{"formula": "tetragonal Bi2RuAlO6", "sg": "No. 123", "xc": "PBE", "E_f [eV atom⁻¹]": -1.3}
{"formula": "Ca2TiSnO6", "sg": "I4/m", "xc": "r2SCAN+rVV10", "remark": "doubtful: it includes the strain energy of another functional's geometry", "E_f [eV atom⁻¹]": -3.0}
{"formula": "trigonal Cs4BiTaH12", "sg": "No. 164", "xc": "PET-MAD-S 1.6+D3(BJ) (machine-learned potential)", "E_f [eV atom⁻¹]": 0.1}
{"formula": "TaNb3C4", "sg": "Pmm2", "xc": "MACE-MPA-0 (machine-learned potential)", "E_f [eV atom⁻¹]": -0.4}
{"formula": "tetragonal CuNi3Al4", "sg": "No. 123", "xc": "AM05", "remark": "doubtful: it includes the strain energy of another functional's geometry", "E_f [eV atom⁻¹]": -0.6}
{"formula": "tetragonal sodium lanthanum titanate", "sg": "No. 123", "xc": "PBE", "remark": "doubtful: it includes the strain energy of another functional's geometry", "E_f [eV atom⁻¹]": -3.0}
{"formula": "YbZn2Sb2", "sg": "P-3m1", "xc": "PBEsol", "E_f [eV atom⁻¹]": -0.5}
{"formula": "WReS4", "sg": "P-6m2", "xc": "MACE-MPA-0 (machine-learned potential)", "remark": "doubtful: it includes the strain energy of another functional's geometry", "E_f [eV atom⁻¹]": -0.6}
{"formula": "NbMo", "sg": "Pm-3m", "xc": "PBE", "E_f [eV atom⁻¹]": -0.1}
{"formula": "ilmenite-type silver bismuthate", "xc": "PBE+D3", "E_f [eV atom⁻¹]": -0.6}
{"formula": "Co4GeSi", "sg": "Pmn21", "xc": "LAK", "remark": "doubtful: it includes the strain energy of another functional's geometry", "E_f [eV atom⁻¹]": 0.0}
{"formula": "orthorhombic calcium orthogermanate", "sg": "No. 55", "xc": "r²SCAN", "E_f [eV atom⁻¹]": -2.7}
{"formula": "orthorhombic WNbIrPt", "sg": "No. 25", "xc": "r²SCAN", "E_f [eV atom⁻¹]": -0.4}
{"formula": "2H-copper gallium oxide", "sg": "No. 194", "xc": "SevenNet-0 (machine-learned potential)", "E_f [eV atom⁻¹]": -1.4}
{"formula": "tetragonal ordered Hf0.5Zr0.5C", "sg": "No. 123", "xc": "r2SCAN+rVV10", "E_f [eV atom⁻¹]": -1.1}
{"formula": "TaNbN", "sg": "P4/nmm", "xc": "SevenNet-0 (machine-learned potential)", "E_f [eV atom⁻¹]": -0.7}